According to HSE, interstitial N2 in an amorphous In–Ga–Zn oxide with atomic ratio In:Ga:Zn = 2:1:3 (void-edge site that at charge 0 holds an end-on N2 molecule, distal N not bonded to a metal, proximal N 2.48 Å from Zn, Fermi energy at the conduction band bottom, N2 gas as reference) (remark: a learned potential made the glass; not checked against measurements; without dispersion; one site in one model) has a formation energy at charge 0 of 2.20 eV.

At the PW6B95-D3(BJ)//ωB97X-D3(BJ) level, the reactant complex for gas-phase abstraction from BCl3 by SiCl3 to give BCl2 and SiCl4 (spin-1/2 state) (remark: not checked against measurements) shows a H_rel (298 K, separated reactants as zero) of -23.1 kJ mol⁻¹.

At the optB88-vdW//rev-vdW-DF2 level, *Al(C2H5)Br2 → *AlBr2 + *C2H5 on the Al-terminated (110) facet of Al3Ta (remark: this method puts whole depositions too far uphill) shows a ΔEr (each adsorbed species calculated separately) of 0.53 eV.

At the LDA level, calcium and vanadium co-doped zinc blende AlN, 8.33 at.% Ca and 4.17 at.% V on the cation sublattice (cell and ions relaxed to zero stress, single Al42Ca4V2N48 SQS cell) (remark: not checked against measurements) shows an a of 4.413 Å.